| formula | case | method | remark | result |
|---|---|---|---|---|
| Zn_3 on Ru(0001) with every fcc hollow filled by H | most stable isomer not lying flat on the surface | r²SCAN+rVV10 | - | minimum Zn–Zn distance within the cluster 2.37 Å; d$_{min}$ to surface H 1.93 Å; net Bader charge of the cluster 0.84 e; cluster net spin magnetic moment from Hirshfeld analysis 0.0 μ_B; adhesion energy of the cluster to the support, without cluster relaxation energy (positive = attractive) 3.19 eV |
| a 4-atom Zn cluster on monolayer MoS2 | lowest flat-lying form | r²SCAN+rVV10 | - | minimum Zn–Zn distance within the cluster 2.59 Å; d$_{min}$ to surface S 2.85 Å; net Bader charge of the cluster 0.55 e; cluster net spin magnetic moment from Hirshfeld analysis 0.0 μ_B; adhesion energy of the cluster to the support, without cluster relaxation energy (positive = attractive) 1.30 eV |
| a 5-atom Zn cluster on bare wurtzite ZnO(10-10) | lowest flat-lying form | r²SCAN+rVV10 | - | minimum Zn–Zn distance within the cluster 2.37 Å; d$_{min}$ to surface O 1.93 Å; net Bader charge of the cluster 1.28 e; cluster net spin magnetic moment from Hirshfeld analysis 0.0 μ_B; adhesion energy of the cluster to the support, without cluster relaxation energy (positive = attractive) 5.51 eV |
| a 2-atom Zn cluster on hydroxylated α-Al2O3(0001), with 15.3 bridging OH per nm² | lowest flat-lying form | r²SCAN+rVV10 | - | minimum Zn–Zn distance within the cluster 2.99 Å; d$_{min}$ to surface O 2.46 Å; net Bader charge of the cluster 0.04 e; cluster net spin magnetic moment from Hirshfeld analysis 0.0 μ_B; adhesion energy of the cluster to the support, without cluster relaxation energy (positive = attractive) 0.48 eV |
| a 6-atom Zn cluster on monolayer 1T-PtSe2 | lowest flat-lying form | r²SCAN+rVV10 | the flat form isn't level | minimum Zn–Zn distance within the cluster 2.39 Å; d$_{min}$ to surface Se 2.51 Å; net Bader charge of the cluster 1.68 e; cluster net spin magnetic moment from Hirshfeld analysis 0.0 μ_B; adhesion energy of the cluster to the support, without cluster relaxation energy (positive = attractive) 3.43 eV |
| Zn_2 on bare Si(100)-p(2×2) featuring buckled surface dimers, no passivation | most stable of the structures adsorbed flat | r²SCAN+rVV10 | - | minimum Zn–Zn distance within the cluster 2.41 Å; d$_{min}$ to surface Si 2.43 Å; net Bader charge of the cluster 0.44 e; cluster net spin magnetic moment from Hirshfeld analysis 0.0 μ_B; adhesion energy of the cluster to the support, without cluster relaxation energy (positive = attractive) 3.53 eV |